DFT results

1H-MoS2 monolayer, free-standing, with two side-by-side S vacancies in the upper S plane and one Y atom | r2SCAN+rVV10 (remark: this method missed its lab check; the top is a crossing of two electronic states) | energy at the top of the pass-through barrier, relative to the atom far from the sheet: -1.11 eV | saddle-point energy for Y permeation through the sheet, relative to bulk Y: 3.23 eV | energy at the top of the pass-through path measured from the adatom state on the pristine monolayer: 1.53 eV
atomic oxygen (one atom) on a freestanding monolayer h-BN nanosheet with a single B-site vacancy | r2SCAN+rVV10 (remark: r2SCAN+rVV10 missed the one such barrier measured; a lower path may be missing) | ΔE from the free atom to the saddle point for through-sheet diffusion: -4.60 eV | energy relative to ½ O2 (at the transition state for passing through): -1.79 eV | energy relative to an adatom on the pristine sheet (at the transition state for passing through): -3.05 eV
single Se atom on a pristine freestanding hexagonal SiO2 bilayer | RPBE-D3(0) on r2SCAN+rVV10 geometries (remark: r2SCAN+rVV10 missed the one such barrier measured; partly strain, at r2SCAN+rVV10's lattice constant) | ΔE from the free atom to the saddle point for through-sheet diffusion: 1.30 eV
one Al atom on a free-standing octahedral (1T) TiS2 monolayer missing one S atom from its upper face | HSE06+rVV10 on r2SCAN+rVV10 geometries (remark: the same calculation in r2SCAN+rVV10 missed its lab check) | energy at the top of the pass-through barrier, relative to the atom far from the sheet: -1.60 eV | energy at the top of the pass-through path measured from the adatom state on the pristine monolayer: 1.45 eV
single Mo adatom on free-standing graphene containing a reconstructed V2(555-777) divacancy | RPBE on r2SCAN+rVV10 geometries (remark: the same calculation in r2SCAN+rVV10 missed its lab check; the saddle is unconfirmed) | energy at the top of the pass-through barrier, relative to the atom far from the sheet: 1.77 eV | energy at the top of the pass-through path measured from the adatom state on the pristine monolayer: 1.60 eV
single Cr atom on freestanding 1H-WS2 monolayer with two adjacent S column vacancies (four S atoms missing) | HSE06+rVV10 on r2SCAN+rVV10 geometries (remark: the same calculation in r2SCAN+rVV10 missed its lab check; a lower path may be missing) | energy at the top of the pass-through barrier, relative to the atom far from the sheet: 0.30 eV | energy at the top of the pass-through path measured from the adatom state on the pristine monolayer: 1.13 eV
one Si atom on free-standing graphene with a divacancy | RPBE-D3(0) on r2SCAN+rVV10 geometries (remark: r2SCAN+rVV10 missed the one such barrier measured; partly strain, at r2SCAN+rVV10's lattice constant) | ΔE from the free atom to the saddle point for through-sheet diffusion: -2.16 eV
one Ta atom on free-standing monolayer 1T-PtSe2 with one Pt vacancy | RPBE on r2SCAN+rVV10 geometries (remark: the same calculation in r2SCAN+rVV10 missed its lab check; may not be converged; the atom pulls one of the sheet's from its place) | energy at the top of the pass-through barrier, relative to the atom far from the sheet: -7.30 eV